Simulation summary

ωB97X-D3(BJ) run on gaseous WO3⁺, doublet, cation of: tungsten trioxide finished: charge on the W atom from Hirshfeld population analysis (HPA) = 1.35 e, Hirshfeld q_min(O) = -0.16 e, highest net charge on an individual oxygen atom from Hirshfeld population analysis = -0.02 e, Hirshfeld atomic spin population of tungsten = -0.08, minimum Hirshfeld spin population on any O atom = 0.10, highest Hirshfeld spin population among the oxygen atoms = 0.88
r2SCAN+rVV10 run on bare wurtzite ZnO(10-10), reaction Zn* + 2 iPrOH(g) → Zn vacancy holding 2 H + Zn(OiPr)2(g) at a top Zn atom (originally bonded to 3 O), 1.34 nm² cell (remark: this method missed its lab check on which materials etch) finished: energy change of the overall reaction per etched atom = 0.80 eV
r2SCAN+rVV10 run on Si(100)-(2×1):H with one H bonded to each Si of every dimer, band of the scissor of CH2 bonded to C and Si (one mode per cell) at the reacting site after the step Si-H* + Si(nPr)(OMe)3 → Si-Si(nPr)(OMe)2* + MeOH, lateral cell size 1.2 nm² (remark: not checked against measurements; this method's intensities are noisy on Si and Ge, and weak ones by twofold or more; the product may have lower forms) finished: I_IR per cell (E ⊥ surface) = 3.0 km/mol
transition-state theory on ωB97M-V//r2SCAN+rVV10 run on a-Si3N4 slab terminated by NH2 (4.3 nm⁻²) and NH (4.3 nm⁻²), reaction N-H* + ZrCp(NMe2)3 → N-Zr(C5H5)(NMe2)2* + HNMe2 (ZrCp(NMe2)3 = (cyclopentadienyl)tris(dimethylamido)zirconium), supercell area 1.16 nm², p_gas = 10 Pa (remark: r2SCAN+rVV10 missed its lab check on sticking probabilities; its edge-sharing tetrahedra may be unusually reactive; one patch of a glass that a learned potential made; the slab has a lower form) finished: log10 of the net rate per site in s⁻¹ at 150 °C, ignoring competing reactions = 3.3, log10 of the net rate per site in s⁻¹ at 250 °C, ignoring competing reactions = 1.9, log10 of the net rate per site in s⁻¹ at 350 °C, ignoring competing reactions = 0.9, log10 of the net rate per site in s⁻¹ at 450 °C, ignoring competing reactions = 0.2
ωB97M(2)//PBE0-D3(BJ) run on gas-phase reaction SiMe3(NEt2) → SiMe3 + NEt2 (remark: not checked against measurements) finished: bond dissociation enthalpy at 298 K = 399.8 kJ mol⁻¹
ωB97M-V/SMD//B3LYP-D4 with no outer waters run on Fe(C2O4)(H2O)4⁺ (aq), octahedral, sextet, ligand bound by 2 carboxyl O; ligand, in any protonation state: oxalate finished: partial charge on Fe from IAO population analysis = 1.95 e, intrinsic atomic orbital charge on the oxalate ligand = -1.48 e, ⟨q_IAO⟩ of the H₂O ligands = 0.13 e, most positive IAO partial charge among the hydrogen atoms = 0.452 e, net spin population (α − β) on Fe = 4.35
ωB97M-V//ωB97X-D3(BJ) run on dipolar dissociation (DD) channel e⁻ + RuOI → O⁻ + [RuI]⁺ + e⁻ (gas phase) (remark: not checked against measurements; a ground state's spin is unsure) finished: thermochemical onset at 0 K = 10.92 eV
r2SCAN+rVV10 run on single H atom on freestanding graphene with one C monovacancy, where the atom lands finished: perpendicular distance to the sheet mid-plane = 1.02 angstrom, q_Bader(H) = 0.08 e, magnetic moment in the PAW sphere of H = 0.00 μB, shortest distance between the guest H and the C atoms of the sheet = 1.07 angstrom, maximum displacement d_max of any atom in the sheet = 0.77 angstrom, net spin magnetisation = 1 Bohr magnetons